Calculations on a (001) film of BaPtSi (about 10 Å thick (on the ordered crystal's own axes), with Ga for the outermost Pt) with GGA-PBEsol yield a mean distance to the nearest neighbour of 2.631 Å, a height between the outermost atoms of 8.689 Å and a distance from a replaced site to the nearest atom of the rest of the film of 2.360 Å.

With GGA-PBEsol, we obtain for bcc Nb(001) surface (9.8 Å film) a mean distance to the nearest neighbour of 2.759 Å, a distance between the film's outermost nuclei of 7.848 Å and a shortest distance between two atoms of 2.733 Å.

With GGA-PBEsol, we obtain for the (11-20) surface of AgCuClBr (P3m1) (7.9 Å film) a mean distance to the nearest neighbour of 2.355 Å, a distance between the film's outermost nuclei of 6.451 Å and a shortest distance between two atoms of 2.250 Å.

Calculations on MoSi2-type Au2Al(001) surface (4.4 Å film) with GGA-PBEsol yield a mean distance to the nearest neighbour of 2.736 Å, a distance between the film's outermost nuclei of 2.783 Å and a shortest distance between two atoms of 2.736 Å.